First-principles data

amorphous InGaZnO4 (cooled at 270 K/ps), In atom (neighbours O at 2.11, 2.19, 2.21, 2.23 and 2.41 Å; H at 1.76 Å; nearest metal Ga at 3.01 Å; 1.76 Å from the defect) at interstitial H (charge -1; as H on metal; nearest metals In at 1.8 Å, In at 2.8 Å, Zn at 3.1 Å, Ga at 3.1 Å and Zn at 3.3 Å)
functional: HSE06 ΔSCF on r²SCAN geometries
remark: not checked against measurements; a learned potential made the glass; usually not the lowest form at this charge; without the cell's charged background, about 0.2 eV higher per unit of positive charge
In 3d core-level binding energy shift relative to the In average in the defect-free film: -0.71 eV